{"formula": "reaction Ru(C2H5)Cp(CO)2* → Ru(C2H5)Cp(CO)* + CO* on Ru(10-15)", "xc": "rev-vdW-DF2", "remark": "this method puts whole depositions too far uphill", "energy change of the surface reaction, each species adsorbed on its own [eV]": -1.76}
{"formula": "the reaction COH* → OH* + C* on Ir(211)", "xc": "r2SCAN+rVV10//rev-vdW-DF2", "remark": "not checked against measurements", "energy change of the surface reaction, each species adsorbed on its own [eV]": -0.24}
{"formula": "CH₂NH_ads → CHNH_ads + H_ads on aluminum-terminated RuAl(100)", "xc": "optB88-vdW//rev-vdW-DF2", "remark": "not checked against measurements", "energy change of the surface reaction, each species adsorbed on its own [eV]": 0.22}
{"formula": "OH-covered a-SiO₂ with 4.1 OH nm⁻²", "case": "reaction O-H* + O-Hf(C5H5)(NMe2)2* → (O)2Hf(C5H5)(NMe2)* + HNMe2 (later ligand exchange; following O-H* + HfCp(NMe2)3 → O-Hf(C5H5)(NMe2)2* + HNMe2; the grafted Hf is bonded to one O of the surface), 1.45 nm² simulation cell", "xc": "RPBE//r2SCAN+rVV10", "remark": "not checked against measurements; one patch of a glass that a learned potential made", "net reaction energy to the desorbed, separated products [eV]": -0.39, "E_rxn, adsorbed final state, no desorption [eV]": 0.01, "energy required to desorb the gaseous product [eV]": -0.40}
{"formula": "dissociation of adsorbed N₂H₄ into 2 adsorbed NH₂ on Mo(110) at a F precoverage of 10.7 nm⁻²", "case": "periodic surface cell of 1.12 square nanometres", "xc": "optB88-vdW//rev-vdW-DF2", "remark": "not checked against measurements; the layer has a lower arrangement that the search missed", "energy change of the surface reaction, each species adsorbed on its own [eV]": -2.09}
{"formula": "surface reaction WOI_ads → WO_ads + I_ads on single-crystal W(110)", "xc": "r2SCAN+rVV10//rev-vdW-DF2", "remark": "this method puts whole depositions too far uphill", "energy change of the surface reaction, each species adsorbed on its own [eV]": 0.27}
{"formula": "fluorinated wurtzite ZnO(0001), with 5.6 bridging F per nm²", "case": "etch step *ZnF2 + *O + HF(g) + H2O(g) → *ZnF2-F + *O-H + H2O(g) (HF splitting its H-F bond over ZnF2 and O, with H2O as the proton's relay), in-plane supercell area: 1.08 nm2", "xc": "RPBE//r2SCAN+rVV10", "remark": "not checked against measurements; other bonds change too; the polar slab has an unscreened field; the product isn't quite the equation's", "reaction energy ΔE = E(separated products) − E(separated reactants) [eV]": -0.19, "ΔE from separated reactants to adsorbed products, prior to desorption [eV]": -0.76, "E_des(product) [eV]": 0.56}
{"formula": "the reaction CH3CO* → CH3C* + O* on Al/Co-terminated CoAl(110)", "xc": "optB88-vdW//rev-vdW-DF2", "remark": "not checked against measurements", "energy change of the surface reaction, each species adsorbed on its own [eV]": -0.83}
{"formula": "SiCl₂I₂(ads) → SiCl₂I(ads) + I(ads) on C54-TiSi₂(131) (Si/Ti termination, a < b < c)", "xc": "optB88-vdW//rev-vdW-DF2", "remark": "not checked against measurements; an adsorbate has partly split", "energy change of the surface reaction, each species adsorbed on its own [eV]": -1.36}
{"formula": "elementary step ScBr* + H* ⟶ Sc* + HBr* on Al/Sc-terminated Al₃Sc(111)", "xc": "optB88-vdW//rev-vdW-DF2", "remark": "this method puts whole depositions too far uphill", "energy change of the surface reaction, each species adsorbed on its own [eV]": 2.88}
{"formula": "elementary step Al(N(CH₃)₂)(Cp)* → Al(Cp)* + N(CH₃)₂* on the Al/Ir termination of IrAl(110)", "xc": "rev-vdW-DF2", "remark": "this method puts whole depositions too far uphill", "energy change of the surface reaction, each species adsorbed on its own [eV]": 0.45}